First-principles data

Calculations on Ag1 In3 Sb2 Te2 (#115) (temperature: 300) with Boltzmann equation in the hybrid HSE06 (remark: k-mesh untested) yield an orientationally averaged κ_ph at T = 300 K from the BTE with HSE06 force constants of 3.47 W/mK, a smallest eigenvalue of κ_lat (HSE06, phonon BTE, T = 300 K) of 2.31 W/mK and a max/min LTC anisotropy at 300 K (DFT-HSE06 + BTE) of 1.76.
With r²SCAN+rVV10, we obtain for Ba1 Se7 Tl4 (#127) a magnetic moment of 0.00 μ_B/atom.
With r2SCAN, we obtain for Ac4 Ge1 S3 (#139) a B_0 of 68 GPa.
Calculations on Ag1 Cr1 F3 O3 V1 (#19) with r²SCAN+U yield a largest atom-resolved magnetic moment of 2.36 μB, a J_s of 0.00 T and a FM stabilisation energy against the most favourable competing order of -3 meV per magnetic atom.
Calculations on Sc(C2H3O2)(OCN)F (P1) with HSE06 yield a calculated minimum direct energy gap of 5.88 eV, a theoretical density of 1.63 g/cc and an energy relative to competing phases of 149 meV atom⁻¹.
With r²SCAN+rVV10, we obtain for a (0 0 1)-oriented La2 Sb1 Te3 surface (#115) a work function of 5.00 eV.
With r²SCAN, for the best-conducting or the mean polarisation, we obtain for Al2 Cu1 O4 Pd1 (#166) (remark: above a zero of ε1 at 1.52 eV that is too damped to count) an energy of the first plasmon for the polarisation of highest conductivity or averaged over polarisations of 5.44 eV.
Calculations on Au1 Cs2 O4 P1 (#12) with r2SCAN (remark: without LO-TO splitting) yield a top zone-centre optical mode of 1110 1/cm.